clean Cu(100), recoil ejection of Cu from the surface, kick 50° from the outward normal at a random open azimuth to the Cu atom, which has 8 Cu-Cu bonds to the surface and is outermost, 1.01 nm² cell at 0 K by r2SCAN molecular dynamics (remark: this method missed its lab check on differences between elements' cohesive energies; may be off, as the trajectory didn't conserve energy well; it probably has to squeeze past another atom; a weaker kick sends it skimming sideways, and might free it in the end) → minimum recoil energy for ejection 8.77 eV, threshold recoil energy divided by the unrelaxed removal energy 1.93
pristine TiN(100) after an uptake of 16.8 O atoms nm⁻², recoil ejection of O from the surface, kick along the outward normal to the O atom, which has 2 O-Ti bonds to the surface and lies 3.24 Å below the highest atom, 0.71 nm² cell at 0 K by r2SCAN molecular dynamics (remark: not checked against measurements) → minimum recoil energy for ejection 10.1 eV, threshold recoil energy divided by the unrelaxed removal energy 1.17
bare anatase TiO2(001), recoil ejection of O from the surface, kick along the outward normal to the O atom, which has 3 O-Ti bonds to the surface and lies 0.92 Å below the highest atom, 1.28 nm² cell at 0 K by r2SCAN molecular dynamics (remark: not checked against measurements) → minimum recoil energy for ejection 11.0 eV, threshold recoil energy divided by the unrelaxed removal energy 1.29
initially adsorbate-free W(110) slab with Cl added at an areal density of 14.2 nm⁻², recoil ejection of Cl from the surface, kick along the outward normal to the Cl atom, which has 1 Cl-W bond to the surface and is outermost, 0.85 nm² cell at 0 K by r2SCAN molecular dynamics (remark: this method missed its lab check on differences between elements' cohesive energies) → minimum recoil energy for ejection 4.52 eV, threshold recoil energy divided by the unrelaxed removal energy 1.13
initially clean Si(100)-p(2×2) (asymmetric dimers) with 3.4 HCl/nm² added, recoil ejection of H from the surface, kick along the outward normal to the H atom, which has 1 H-Si bond to the surface and lies 0.52 Å below the highest atom, 1.18 nm² cell at 0 K by r2SCAN molecular dynamics (remark: this method missed its lab check on differences between elements' cohesive energies) → minimum recoil energy for ejection 3.62 eV, threshold recoil energy divided by the unrelaxed removal energy 1.03
initially bare Ge(100), with buckled dimers (p(2×2)), then modified (added O: 0.8 per nm²), recoil ejection of GeO from the surface, kick along the outward normal to the group GeO as a whole with ligands that it shared with its neighbours, which has 2 Ge-Ge and 1 O-Ge bonds to the surface and whose Ge lies 0.07 Å below the highest atom, 1.28 nm² cell at 0 K by r2SCAN molecular dynamics (remark: this method missed its lab check on differences between elements' cohesive energies; a weaker kick sends it skimming sideways, and might free it in the end; the threshold for a recoil of one of its atoms alone could be quite different) → minimum recoil energy for ejection 5.22 eV, threshold recoil energy divided by the unrelaxed removal energy 1.17
Cl-covered GaN(0001), θ = 0.75 per top Ga atom, recoil ejection of Ga from the surface, kick along the outward normal to the Ga atom, which has 3 Ga-N and 2 Ga-Cl bonds to the surface and lies 2.12 Å below the highest atom, 1.05 nm² cell at 0 K by r2SCAN molecular dynamics (remark: not checked against measurements; may be off, as the trajectory didn't conserve energy well; it passes close to another atom) → threshold kick energy for the Ga to escape as GaCl3 6.95 eV
clean In0.5Ga0.5As(110) surface, recoil ejection of Ga from the surface, kick 25° from the outward normal at a random open azimuth to the Ga atom, which has 3 Ga-As bonds to the surface and lies 0.84 Å below the highest atom, 1.46 nm² cell at 0 K by r2SCAN molecular dynamics (remark: not checked against measurements; a weaker kick sends it skimming sideways, and might free it in the end) → minimum recoil energy for ejection 6.93 eV, threshold recoil energy divided by the unrelaxed removal energy 1.18